{"compound": "PtAu", "space_group": "P4/nmm", "system": "4 + 4 superlattice", "method": "HSEsol", "calculated VBM–CBM gap [eV]": 0.00, "measured": "Au0.5Pt0.5 (alloy): band gap 0 eV (metallic, no gap)"}
{"compound": "trigonal TiFe3Si2", "space_group": "P-3m1", "method": "LDA", "calculated VBM–CBM gap [eV]": 0.28}
{"compound": "hexagonal Ti2S", "space_group": "P63/mmc", "system": "in the unit cell of Ti2Se", "method": "r2SCAN", "calculated VBM–CBM gap [eV]": 0.00, "measured": "unstrained Ti2S (Pnnm): band gap 0 eV (metallic, no gap)"}
{"compound": "Ti2Ge", "space_group": "Fmmm", "method": "HSE06", "calculated VBM–CBM gap [eV]": 0.00}
{"compound": "monoclinic SnPb2ZnTe4", "space_group": "P2/m", "method": "HSE06", "calculated VBM–CBM gap [eV]": 0.00}
{"compound": "hexagonal niobium monoselenide", "space_group": "P-6m2", "method": "PBEsol+DMFT", "calculated VBM–CBM gap [eV]": 0.00}
{"compound": "In2Al3As2Sb3", "space_group": "R3m", "system": "-4.5% biaxial strain in the (0001) plane", "method": "TASK", "calculated VBM–CBM gap [eV]": 1.14}
{"compound": "orthorhombic ordered BaS0.75Te0.25", "space_group": "Pmmm", "method": "r²SCAN50", "calculated VBM–CBM gap [eV]": 4.86}
{"compound": "BaIrRhO6", "space_group": "P312", "method": "HISS+SOC", "remark": "doubtful", "calculated VBM–CBM gap [eV]": 0.33}
{"compound": "orthorhombic TaRb3S2Se2", "space_group": "Fmm2", "method": "HSE06", "calculated VBM–CBM gap [eV]": 3.29}
{"compound": "tetragonal Al4Pd3Fe", "space_group": "P4/mmm", "method": "HSE06", "calculated VBM–CBM gap [eV]": 0.00}
{"compound": "rhombohedral Zn2CdMgSe4", "space_group": "R3m", "system": "in the unit cell of MgCdZn2S4", "method": "HSE06", "calculated VBM–CBM gap [eV]": 2.42}